Calculated properties

Calculations on GaN covered by a-Ta0.8Al0.2O2.3 with r2SCAN meta-GGA (remark: a learned potential made the glass) yield a density ρ of the insulating film of 6.375 g/cm3 and a high-frequency dielectric constant of the insulator of 3.744. With r2SCAN meta-GGA, we obtain for 4H-SiC covered by a-Sn0.6Al0.4O1.8 (remark: a learned potential made the glass) a density ρ of the insulating film of 5.011 g/cm3 and a high-frequency dielectric constant of the insulator of 3.485.